First-principles data

ωB97M-V/SMD//B3LYP-D4 with no outer waters predicts that the aqueous [MoO(C2H3O2)(OH)2(H2O)2] complex (distorted octahedral, doublet, ligand bound by 1 carboxyl O; ligand, in any protonation state: acetate) has an IAO charge on Mo of 1.79 e, an IAO-based charge of coordinated acetate of -0.59 e, an IAO atomic charge of the oxido ligand of -0.57 e, a mean q_IAO per OH ligand of -0.46 e, an IAO group charge averaged over the water ligands of 0.15 e and a most positive H atomic charge (IAO) of 0.444 e.